Calculated properties

Within DFT (PBEsol), a neutral Co vacancy in Fe5Co3 (Im-3m) (32-atom cell) (remark: doubtful) is found to have a density of states within about 0.4 eV of the Fermi level of 0.673 states/eV per atom. Within PW91, Ga substituting for Tl in TlPb (R-3m) (25% Ga) is found to have a density of states within about 0.4 eV of the Fermi level of 0.439 states/eV per atom. Within DFT (PBE), Al substituting for Ge in WGe2 (I4/mmm) (1 in 18) is found to have a density of states within about 0.4 eV of the Fermi level of 0.287 states/eV per atom. Within DFT-LDA, the Zn_Li defect (next to 6 Li, 4 Sc and 2 Ta) in Li₂ScTa (Pmm2) (Zn doping level: 25%) is found to have a density of states within about 0.4 eV of the Fermi level of 0.694 states/eV per atom. Within DFT (PBEsol), the Cd_Pb defect in Pd₆ZnPb (P4/mmm) (1-in-4 replacement) is found to have a density of states within about 0.4 eV of the Fermi level of 0.826 states/eV per atom. Within vdW-DF-cx, the neutral V_Hf defect (site 3 of 3) in ordered Hf₁.₅Zr₀.₅CN (Pmm2) (32-atom simulation cell) is found to have a density of states within about 0.4 eV of the Fermi level of 0.161 states/eV per atom. Within r2SCAN meta-GGA, ordered PtSSe₀.₅Te₀.₅ (P3m1) is found to have a density of states within about 0.4 eV of the Fermi level of 0.216 states/eV per atom. V substituting for Ti in TiTaC (Imma) (1 in 8) was studied in DFT (PBEsol) (remark: doubtful: the average over energy may be far from the value at the Fermi level itself, and can even change the other way), where its density of states within about 0.4 eV of the Fermi level equals 0.596 states/eV per atom.